Computed values

the gas-phase ion-pair formation e⁻ + GeF4 → GeF3⁺ + F⁻ + e⁻ / r2SCAN-D4//ωB97X-D3(BJ) (remark: not checked against measurements) / minimum energy thermochemically required for the reaction at 0 K: 12.08 eV
Ag at the coherent Cu(111)/bilayer h-BN interface, most compressed Cu site substituted (one solute per 0.66 nm²), 1:1 commensurate cells, misorientation 0°, BN strains 0.7% and 0.7% / r2SCAN+rVV10 (remark: not checked against measurements; an idealized interface, with no sites tried inside the BN) / dopant or impurity segregation energy, bulk Cu substitutional site as zero (negative if trapped): 0.02 eV
low-density amorphous InGaZnO$_{4}$ (5.24 g/cm³), O atom (bonded to 1 In, 1 Ga and 2 Zn; 3.46 Å from the defect) at an O vacancy holding one H (charge -1; as H on metal; the missing O was bonded to 1 In, 1 Ga and 1 Zn; nearest metals Zn at 1.5 Å, Ga at 1.9 Å, In at 2.2 Å, Zn at 2.7 Å and In at 3.1 Å) / LAK on r2SCAN geometries (remark: such values missed their lab check; a learned potential made the glass; metals trap two of the electrons, and in HSE06 such forms are almost never as stable as charge +1) / C_Q (e²qQ/h) of ¹⁷O: 2.69 MHz
amorphous oxide of Ga and Zn in the atomic ratio 1:5, Zn atom (bonded to 4 O at 1.95 to 2.01 Å), melt-quench model no. 2, without defects / HSE06 on r2SCAN geometries (remark: such values missed their lab check; a learned potential made the glass) / C_Q (e²qQ/h) of ⁶⁷Zn: 22.3 MHz
fluorine-terminated m-ZrO$_{2}$($\bar{1}$11) with a F surface density of 18.0 nm⁻², ligand transfer F* + TiCl4 → Cl* + TiFCl3, which hands Cl to a top Zr atom (originally bonded to 5 F and 3 O), 1.33 nm² surface cell / rev-vdW-DF2//r2SCAN+rVV10 (remark: r2SCAN+rVV10 missed its lab check on barriers; a higher saddle may lie on the way; a lower path may exist; other bonds change too; the product has a lower form; the starting site has a lower form; the surface is metastable, as it has a lower form) / effective activation energy E$_{a}$,eff (largest uphill climb from any state to a later one, desorption included): 1.48 eV
self-trapped holes (a peroxide at charge +2) in amorphous In-Ga-Zn oxide (In:Ga:Zn = 2:1:1), on atoms within a few Å of an O site at the top of the valence band, originally bonded to Zn at 1.92 Å, In at 2.06 Å, In at 2.13 Å / hybrid DFT (HSE06) (remark: a learned potential made the glass; not checked against measurements, and a related check on crystals missed; a single hole may be bound too weakly; one site in one model) / trap depth E$_{c}$ − E$_{t}$ (2+/+): 1.17 eV / trap depth E$_{c}$ − E$_{t}$ (+/0): 1.69 eV / trap level E$_{t}$ − E$_{v}$ (2+/+): 1.13 eV / trap level E$_{t}$ − E$_{v}$ (+/0): 0.62 eV
monoclinic HfO$_{2}$ (P2$_{1}$/c), $\mathrm{H_{i}}$-$\mathrm{La_{Hf}}$, spin magnetic moments of 1 and 0 μB in charge states +1 and 0, respectively, metastable in charge state 0 / hybrid DFT (HSE06) (remark: the host also self-traps holes; from an extrapolated curve; such barriers missed their lab check, and real ones can be far lower) / classical barrier for hole capture at charge state 0 (configuration-coordinate diagram): 0.07 eV / Marcus barrier for hole capture in charge state 0: 0.10 eV
gas-phase dissociative ionization e⁻ + BMe(OH) → BMe⁺ + OH + 2 e⁻ / B2GP-PLYP-D3(BJ)//ωB97X-D3(BJ) (remark: not checked against measurements) / minimum energy thermochemically required for the reaction at 0 K: 13.85 eV